[DFT-HSE06] GaN, Pt substitutional on Ga (PtGa), charge 0, spin 3/2, about C3v symmetry, nucleus: Ga with 4 N at 1.94 to 1.95 Å, 3.22 Å from the atom with the most spin, mean of 3 alike (remark: the isotropic part lacks core polarization): A_iso(⁶⁹Ga) = -3.24 MHz, ⁶⁹Ga anisotropic hyperfine parameter b (A∥ = a + 2b) = 0.78 MHz
[PBEsol on HSE06 geometries] beta-Ga2O3 (No. 12), vacancy–N complex (VO–NO), charge +2, spin 1/2, on the O site with 4 Ga at a mean 2.01 Å and the O site with 3 Ga at a mean 1.87 Å, about C1 symmetry, nucleus: Ga with 4 O at 1.83 to 1.87 Å, 3.33 Å from the atom with the most spin (remark: the isotropic part lacks core polarization): A_iso(⁶⁹Ga) = -10.0 MHz, ⁶⁹Ga anisotropic hyperfine parameter b (A∥ = a + 2b) = 0.45 MHz